Formula & Symmetry & Case & Method & Acceptor ionization energy (−/0) [eV] & E$_{CBM}$ - E(−/0) [eV] & E(2−/−) - E$_{VBM}$ [eV] & E$_{CBM}$ - E(2−/−) [eV] \\
\hline
SrMgGe & Pnma & Sr vacancy & HSE06 & 0.00 & 0.39 & 0.03 & 0.36 \\